DFT results

K2NpCl6 (C2/m) | r2SCAN+rVV10 shifted to the HSE06 gap | onset of direct absorption at 1 per μm: 3.78 eV | theoretical onset above band gap: 0.18 eV | onset of direct absorption at 10 per μm: 5.12 eV | direct absorption at 589 nm: 0.00 per μm | efficiency of an ideal solar cell 0.5 μm thick by direct absorption: 0.3 %